Er-substituted wurtzite AlN (41.7% cation-site substitution), σ = 0, monodomain, single SQS configuration, Al$_{28}$Er$_{20}$N$_{48}$ by LDA (remark: the same calculation in r2SCAN+rVV10 missed its lab check) → piezoelectric coefficient d$_{33}$ 29.0 pm/V, piezoelectric coefficient d$_{31}$ -12.1 pm/V, piezoelectric coefficient d$_{15}$ -4.9 pm/V, film piezoelectric modulus d33,f under substrate clamping, along c 12.51 pm/V
La–Sc co-doped polar o-phase Hf$_{0.5}$Zr$_{0.5}$O$_2$ (Pca2_1) with La on 6.25% and Sc on 6.25% of cation sites, compensated by vacancies on 3.12% of O sites, unstressed, one Hf$_{14}$Zr$_{14}$La$_2$Sc$_2$O$_{62}$ special quasi-random structure, single-domain, long axis labelled 1, positive 3 along the polarization relative to the fluorite parent phase by PBEsol (remark: not checked against measurements; the polar phase is strongly distorted) → piezoelectric coefficient d$_{33}$ -1.0 pm/V, piezoelectric coefficient d$_{31}$ 2.9 pm/V, piezoelectric coefficient d$_{32}$ -2.6 pm/V, piezoelectric coefficient d$_{15}$ 4.9 pm/V, piezoelectric coefficient d$_{24}$ 12.6 pm/V, film piezoelectric modulus d33,f under substrate clamping, along c -1.10 pm/V